Calculations on Al2InGaN4 in P4/mmm, no. 123 (pressurized to 4 GPa) with PBE+D3 yield a mean electron effective mass of 0.27 electron masses.

Calculations on Al2Au2ZrHf in P-62m, no. 189 with DFT (PBE) yield a computed band gap of 0.00 eV.

With DFT (PBEsol), we obtain for tetragonal LaC2 a formation energy of -0.14 eV per atom. Experimentally, it has a formation enthalpy of -17 kcal/mol (298 K).

Calculations on a two-dimensional (2D) nanosheet of ordered ZrTe1.5Se0.5 with DFT-LDA yield a density of states within about 0.2 eV of the Fermi level of 0.230 states/eV per atom.